With r2SCAN+D4, we obtain for ordered K₁.₂₅Na₀.₇₅S (P-43m) (remark: doubtful: it includes the strain energy of another functional's geometry) an E_mix (ref. Na₂S and K₂S, both Fm-3m) of 58.26 meV atom⁻¹.